compound; case; functional; remark; result
interstitial-type O defect near the boundary of non-crystalline HfO2 on non-crystalline SiO2; 1.8 Å into the amorphous HfO2 from interface 2, bonded to 4 Hf at charge +2, bonded to 2 Hf + 1 Si at charge -2; HSE; "one site in one model; the defect moves or rebonds away from this site"; "total spin magnetic moment (q = -1) 1 μB; shortest bond distance from the O atom, to a neighbouring Hf, charge state -1 1.993 Å; Q(O) from IAO analysis, charge state -1 -0.76 e; Hirshfeld spin on the main spin-bearing atom, O, q = -1 0.49 μB"
oxygen vacancy near the a-Hf0.5Zr0.5O2/a-SiO2 interface; 5.6 Å from interface 1 in a-Hf0.5Zr0.5O2, coordinated by 3 Zr; HSE; one site in one model; "total spin magnetic moment (q = 0) 0.00 μB; nearest Zr–Zr spacing across the vacancy for q = 0 2.91 Å"
Ga dangling bond with two As and one O back-bond near the Al2O3/cation-terminated In0.5Ga0.5As(001) interface; 0.4 Å from interface 1 into the In0.5Ga0.5As, whose upper (001) face is cation-terminated and abuts Al2O3; HSE; one site in one model; "total spin magnetic moment (q = +1) 0.00 μB; shortest bond distance from the Ga atom, to a neighbouring O, charge state +1 1.83 Å; Q(Ga) from IAO analysis, charge state +1 0.63 e"
sulfur atom replacing oxygen in a free-standing SnO monolayer; -; HSE; such sites, shapes and spins missed their lab check; "total magnetic moment (spin only) in charge state 0 0.0 μB; minimum S–Sn distance for defect charge 0 2.61 Å; Bader charge of the S atom in charge state 0 -1.07 e; total magnetic moment (spin only) in charge state -1 1 μB; minimum S–Sn distance for defect charge -1 2.60 Å; Bader charge of the S atom in charge state -1 -1.06 e"
N on O's site with added F near the interface of amorphous SiO2 on amorphous InGaZnO4 (model 2); distance from interface 1 into the amorphous InGaZnO4: 3.5 Å; HSE; one site in one model; total spin magnetic moment (q = 0) 0.00 μB
Sb-for-Si substitution at an undercoordinated Si site (three Si–N back bonds, one dangling bond) near the interface in SiO2-capped Si3N4; distance from interface 1 into the amorphous Si3N4: 2.0 Å; HSE; one site in one model; "total spin magnetic moment (q = 0) 0.00 μB; shortest bond distance from the Sb atom, to a neighbouring N, charge state 0 2 Å; Q(Sb) from IAO analysis, charge state 0 1.25 e"
chlorine-for-sulfur substitution paired with a neighbouring sulfur vacancy within the same sulfur sublayer of free-standing 1L 2H-MoS2; -; HSE; such sites, shapes and spins missed their lab check; "total magnetic moment (spin only) in charge state -1 2 μB; minimum Cl–Mo distance for defect charge -1 2.46 Å; Bader charge of the Cl atom in charge state -1 -0.54 e"
oxygen-vacancy–nitrogen complex near the interface of an amorphous Al2O3 film on amorphous InGaZnO4; distance from interface 1 into the amorphous Al2O3: 2.0 Å; HSE; one site in one model; "total spin magnetic moment (q = +3) 2 μB; shortest bond distance from the N atom, to a neighbouring O, charge state +3 1.247 Å; Q(N) from IAO analysis, charge state +3 -0.04 e; Hirshfeld spin on the main spin-bearing atom, N, q = +3 1.21 μB"
lone O adatom on free-standing Cairo-pentagonal monolayer PdS2; -; HSE; such sites, shapes and spins missed their lab check; "total magnetic moment (spin only) in charge state 0 0.0 μB; minimum O–S distance for defect charge 0 1.46 Å; height of oxygen above the surface atomic plane of the 2D layer (charge state 0) 1.41 Å; Bader charge of the O atom in charge state 0 -1.27 e"
As-for-Te substitution in a freestanding 2H-phase MoTe2 monolayer; -; HSE; such sites, shapes and spins missed their lab check; "total magnetic moment (spin only) in charge state +1 0.0 μB; minimum As–Mo distance for defect charge +1 2.45 Å; Bader charge of the As atom in charge state +1 -0.28 e; total magnetic moment (spin only) in charge state 0 1 μB; minimum As–Mo distance for defect charge 0 2.48 Å; Bader charge of the As atom in charge state 0 -0.39 e"
oxygen-vacancy–hydrogen complex near the interface of an amorphous HfO2 film on amorphous In3GaZn2O8; distance from interface 1 into the amorphous In3GaZn2O8: 1.2 Å; HSE; "one site in one model; the passivant doesn't stay bonded at the defect"; "total spin magnetic moment (q = +2) 1 μB; shortest bond distance from the H atom, to a neighbouring O, charge state +2 0.995 Å; Q(H) from IAO analysis, charge state +2 0.36 e; Hirshfeld spin on the main spin-bearing atom, In, q = +2 0.38 μB"
an O vacancy near the interface of HfO2/SiO2 on Si(110); 0.6 Å into the amorphous SiO2 from interface 2, the first interface of SiO2 with HfO2, at a site bonded to 2 Hf + 1 Si; HSE; one site in one model; "total spin magnetic moment (q = 0) 0.00 μB; shortest Si–Hf separation across the vacancy, charge state 0 2.75 Å"
interstitial-type O defect near the boundary of non-crystalline Al2O3 on non-crystalline InGa3Zn2O8; within amorphous InGa3Zn2O8, 1.6 Å off interface 2, attached to 1 O in charge state q = +2, to 2 Ga and 1 Zn in charge state q = -2; HSE; one site in one model; "total spin magnetic moment (q = +2) 2 μB; minimum bond length at the O atom (O–O bond), charge state +2 1.193 Å; Q(O) from IAO analysis, charge state +2 0.06 e; Hirshfeld spin on the main spin-bearing atom, O, q = +2 0.93 μB"
one H2 molecule on free-standing monolayer h-BN with a single N vacancy; the relaxed defect's two sides differ, and one is called the upper, dissociated and chemisorbed; rev-vdW-DF2 on r²SCAN+rVV10 geometries; one such state, which may not be the lowest; total magnetic moment μ_tot (spin contribution) 1 μB
O vacancy with added H near the interface of nitrided SiO2 on the polar faces of 4H-SiC; 0.9 Å into the amorphous SiO2 from interface 1, the Si face, (0001), of 4H-SiC against nitrided SiO2; HSE; "one site in one model; the passivant doesn't stay bonded at the defect; the defect moves or rebonds away from this site"; "total spin magnetic moment (q = +2) 1 μB; shortest bond distance from the H atom, to a neighbouring N, charge state +2 1.048 Å; Q(H) from IAO analysis, charge state +2 0.30 e; Hirshfeld spin on the main spin-bearing atom, Si, q = +2 0.53 μB"
interstitial-type O defect near the boundary of non-crystalline HfO2 on non-crystalline InGaZn4O7; 4.3 Å deep in the a-HfO2 layer measured from interface 1, with bonds to 2 Hf and 1 O when charged +2, and to 3 Hf when charged -2; HSE; one site in one model; "total spin magnetic moment (q = -1) 1 μB; shortest bond distance from the O atom, to a neighbouring Hf, charge state -1 2.019 Å; Q(O) from IAO analysis, charge state -1 -0.74 e; Hirshfeld spin on the main spin-bearing atom, O, q = -1 0.73 μB"